DFT results

a-InGaZnO (In:Ga:Zn = 3:1:1), In atom (bonded to 6 O; to 5 O without the defect; 3.03 Å from the defect) at an O vacancy (charge +2; the missing O was bonded to 3 In; nearest metals In at 2.4 Å, In at 2.5 Å, In at 3.0 Å, Zn at 3.1 Å and In at 3.2 Å)
functional: r²SCAN
remark: not checked against measurements; a learned potential made the glass; without the cell's charged background, about 0.2 eV higher per unit of positive charge; with the core hole its sign may differ
initial-state In 1s core-level binding energy shift relative to the In average in the defect-free film: 0.59 eV
In 1s binding energy shift without final-state effects, relative to the same atom in the absence of the defect: 0.37 eV

amorphous In-Ga oxide (In:Ga = 1:2), In atom (bonded to 5 O; 3.96 Å from the defect) at interstitial H (charge -1; as a hydroxyl; nearest metals Ga at 2.5 Å, In at 2.7 Å, Ga at 3.1 Å, In at 3.2 Å and Ga at 3.2 Å)
functional: r²SCAN
remark: not checked against measurements; a learned potential made the glass; the structure isn't a minimum in HSE06; metals trap two of the electrons, and in HSE06 such forms are almost never as stable as charge +1; includes a lasting rearrangement of the glass; without the cell's charged background, about 0.2 eV higher per unit of positive charge; with the core hole its sign may differ
initial-state In 1s core-level binding energy shift relative to the In average in the defect-free film: 0.01 eV
In 1s binding energy shift without final-state effects, relative to the same atom in the absence of the defect: -0.38 eV

In2O3 in the amorphous phase, In atom (bonded to 7 O; to 6 O without the defect; 2.66 Å from the defect) at interstitial H (charge +1; as a hydroxyl; nearest metals In at 2.4 Å, In at 2.7 Å, In at 2.7 Å, In at 2.8 Å and In at 2.8 Å)
functional: r²SCAN
remark: not checked against measurements; a learned potential made the glass; without the cell's charged background, about 0.2 eV higher per unit of positive charge; with the core hole its sign may differ
initial-state In 1s core-level binding energy shift relative to the In average in the defect-free film: 0.24 eV
In 1s binding energy shift without final-state effects, relative to the same atom in the absence of the defect: 0.12 eV

amorphous InGaZnO4 (cooled at 270 K/ps), In atom (with a share of the trapped electrons; neighbours O at 2.09, 2.16, 2.23 and 2.49 Å; nearest metal In at 2.75 Å; 3.03 Å from the defect) at interstitial H (charge -1; as a hydroxyl; nearest metals Zn at 2.3 Å, Zn at 2.4 Å, In at 3.0 Å, Ga at 3.0 Å and In at 3.0 Å)
functional: r²SCAN
remark: not checked against measurements; a learned potential made the glass; metals trap two of the electrons, and in HSE06 such forms are almost never as stable as charge +1; without the cell's charged background, about 0.2 eV higher per unit of positive charge; with the core hole its sign may differ
initial-state In 1s core-level binding energy shift relative to the In average in the defect-free film: 0.48 eV
In 1s binding energy shift without final-state effects, relative to the same atom in the absence of the defect: 0.42 eV

amorphous In-Ga-Zn oxide (In:Ga:Zn = 4:1:1), In atom (bonded to 5 O and 1 H; to 6 O without the defect; 2.04 Å from the defect) at an O vacancy holding one H (charge +1; as H on metal; the missing O was bonded to 3 In and 1 Zn; nearest metals In at 2.2 Å, In at 2.3 Å, Zn at 2.5 Å, In at 2.6 Å and Ga at 3.3 Å)
functional: r²SCAN
remark: not checked against measurements; a learned potential made the glass; without the cell's charged background, about 0.2 eV higher per unit of positive charge; with the core hole its sign may differ
initial-state In 1s core-level binding energy shift relative to the In average in the defect-free film: -0.01 eV
In 1s binding energy shift without final-state effects, relative to the same atom in the absence of the defect: 0.44 eV

In-Ga-O in the amorphous phase (In:Ga at. ratio 3:1), In atom (bonded to 7 O; to 6 O without the defect; 3.82 Å from the defect) at an O vacancy holding two H (charge 0; as two H on metals; the missing O was bonded to 2 In and 2 Ga; nearest metals Ga at 1.8 Å, In at 2.3 Å, Ga at 2.5 Å, In at 2.6 Å and Ga at 3.5 Å)
functional: r²SCAN
remark: not checked against measurements; a learned potential made the glass; with the core hole its sign may differ
initial-state In 1s core-level binding energy shift relative to the In average in the defect-free film: 0.12 eV
In 1s binding energy shift without final-state effects, relative to the same atom in the absence of the defect: 0.06 eV

In-Zn-O in the amorphous phase (In:Zn at. ratio 1:2), In atom (bonded to 5 O; 2.68 Å from the defect) (the higher in shift of 2 such) at interstitial H (charge -1; as a hydroxyl; nearest metals Zn at 2.5 Å, Zn at 2.6 Å, Zn at 2.6 Å, In at 2.7 Å and In at 2.7 Å)
functional: r²SCAN
remark: not checked against measurements; a learned potential made the glass; it may ionize in a larger cell; metals trap two of the electrons, and in HSE06 such forms are almost never as stable as charge +1; includes a lasting rearrangement of the glass; without the cell's charged background, about 0.2 eV higher per unit of positive charge; with the core hole its sign may differ
initial-state In 1s core-level binding energy shift relative to the In average in the defect-free film: 0.62 eV
In 1s binding energy shift without final-state effects, relative to the same atom in the absence of the defect: 0.12 eV

In-Zn-O in the amorphous phase (In:Zn at. ratio 2:1), In atom (bonded to 5 O; 3.85 Å from the defect) at interstitial H (charge +1; as a hydroxyl; nearest metals In at 2.6 Å, In at 2.6 Å, In at 2.6 Å, In at 2.7 Å and Zn at 2.8 Å)
functional: r²SCAN
remark: not checked against measurements; a learned potential made the glass; includes a lasting rearrangement of the glass; without the cell's charged background, about 0.2 eV higher per unit of positive charge; with the core hole its sign may differ
initial-state In 1s core-level binding energy shift relative to the In average in the defect-free film: 0.31 eV
In 1s binding energy shift without final-state effects, relative to the same atom in the absence of the defect: -0.10 eV

amorphous In-Ga oxide (In:Ga = 2:1), In atom (with a share of the trapped electrons; neighbours O at 2.18, 2.20, 2.23 and 2.27 Å; nearest metal Ga at 2.64 Å; 2.55 Å from the defect) at interstitial H (charge -1; as a hydroxyl; nearest metals In at 2.6 Å, In at 2.8 Å, In at 2.8 Å, In at 2.8 Å and Ga at 2.8 Å)
functional: r²SCAN
remark: not checked against measurements; a learned potential made the glass; metals trap two of the electrons, and in HSE06 such forms are almost never as stable as charge +1; includes a lasting rearrangement of the glass; without the cell's charged background, about 0.2 eV higher per unit of positive charge; with the core hole its sign may differ
initial-state In 1s core-level binding energy shift relative to the In average in the defect-free film: 0.60 eV
In 1s binding energy shift without final-state effects, relative to the same atom in the absence of the defect: 0.56 eV

In-Zn-O in the amorphous phase (In:Zn at. ratio 5:1), In atom (bonded to 6 O; to 5 O without the defect; 2.87 Å from the defect) at interstitial H (charge -1; as a hydroxyl; nearest metals Zn at 2.5 Å, Zn at 2.7 Å, In at 2.8 Å, In at 2.8 Å and In at 2.9 Å)
functional: r²SCAN
remark: not checked against measurements; a learned potential made the glass; it may ionize in a larger cell; metals trap two of the electrons, and in HSE06 such forms are almost never as stable as charge +1; without the cell's charged background, about 0.2 eV higher per unit of positive charge; with the core hole its sign may differ
initial-state In 1s core-level binding energy shift relative to the In average in the defect-free film: 0.45 eV
In 1s binding energy shift without final-state effects, relative to the same atom in the absence of the defect: -0.10 eV

a-InGaZnO (In:Ga:Zn = 4:2:3), In atom (neighbours O at 2.10, 2.13, 2.15, 2.15 and 2.20 Å; nearest metal Zn at 3.24 Å; 2.14 Å from the defect) at an O vacancy (charge +2; the missing O was bonded to 2 In, 1 Ga and 1 Zn; nearest metals In at 2.1 Å, Zn at 2.3 Å, Ga at 2.5 Å, In at 2.7 Å and In at 3.4 Å)
functional: r²SCAN
remark: not checked against measurements; a learned potential made the glass; without the cell's charged background, about 0.2 eV higher per unit of positive charge; with the core hole its sign may differ
initial-state In 1s core-level binding energy shift relative to the In average in the defect-free film: 0.53 eV
In 1s binding energy shift without final-state effects, relative to the same atom in the absence of the defect: 0.75 eV

a-InGaZnO (In:Ga:Zn = 3:2:1), In atom (bonded to 6 O; to 7 O without the defect; 2.96 Å from the defect) at interstitial H (charge +1; as a hydroxyl; nearest metals Ga at 2.4 Å, In at 2.5 Å, In at 2.8 Å, In at 2.9 Å and In at 3.0 Å)
functional: r²SCAN
remark: not checked against measurements; a learned potential made the glass; without the cell's charged background, about 0.2 eV higher per unit of positive charge; with the core hole its sign may differ
initial-state In 1s core-level binding energy shift relative to the In average in the defect-free film: 0.48 eV
In 1s binding energy shift without final-state effects, relative to the same atom in the absence of the defect: 0.18 eV

a-InGaZnO (In:Ga:Zn = 1:2:1), In atom (bonded to 6 O; 3.93 Å from the defect) at an O vacancy holding two H (charge 0; as two H on metals; the missing O was bonded to 2 In, 1 Ga and 1 Zn; nearest metals Zn at 2.1 Å, In at 2.2 Å, Ga at 2.3 Å, In at 2.4 Å and In at 3.3 Å)
functional: r²SCAN
remark: not checked against measurements; a learned potential made the glass; with the core hole its sign may differ
initial-state In 1s core-level binding energy shift relative to the In average in the defect-free film: -0.18 eV
In 1s binding energy shift without final-state effects, relative to the same atom in the absence of the defect: 0.16 eV

amorphous In-Ga-Zn oxide (In:Ga:Zn = 10:1:1), In atom (bonded to 6 O; 2.53 Å from the defect) at an O vacancy (charge +2; the missing O was bonded to 2 In and 1 Ga; nearest metals Ga at 1.3 Å, In at 2.4 Å, In at 2.5 Å, Zn at 2.9 Å and In at 3.3 Å)
functional: r²SCAN
remark: not checked against measurements; a learned potential made the glass; includes a lasting rearrangement of the glass; without the cell's charged background, about 0.2 eV higher per unit of positive charge; with the core hole its sign may differ
initial-state In 1s core-level binding energy shift relative to the In average in the defect-free film: -0.41 eV
In 1s binding energy shift without final-state effects, relative to the same atom in the absence of the defect: -0.13 eV

amorphous In-Ga oxide (In:Ga = 1:1), In atom (bonded to 6 O; 3.18 Å from the defect) at interstitial H (charge -1; as H on metal; nearest metals In at 1.8 Å, In at 2.1 Å, Ga at 2.7 Å, In at 3.2 Å and Ga at 3.4 Å)
functional: r²SCAN
remark: not checked against measurements; a learned potential made the glass; usually not the lowest form at this charge; includes a lasting rearrangement of the glass; without the cell's charged background, about 0.2 eV higher per unit of positive charge; with the core hole its sign may differ
initial-state In 1s core-level binding energy shift relative to the In average in the defect-free film: -0.13 eV
In 1s binding energy shift without final-state effects, relative to the same atom in the absence of the defect: 0.18 eV

a-InGaZnO (In:Ga:Zn = 1:1:4), In atom (bonded to 5 O; 3.97 Å from the defect) at an O vacancy (charge 0; the missing O was bonded to 1 In, 1 Ga and 2 Zn; nearest metals Ga at 1.6 Å, Zn at 1.7 Å, In at 2.1 Å, Zn at 2.6 Å and Ga at 3.3 Å)
functional: r²SCAN
remark: not checked against measurements; a learned potential made the glass; with the core hole its sign may differ
initial-state In 1s core-level binding energy shift relative to the In average in the defect-free film: 0.01 eV
In 1s binding energy shift without final-state effects, relative to the same atom in the absence of the defect: -0.03 eV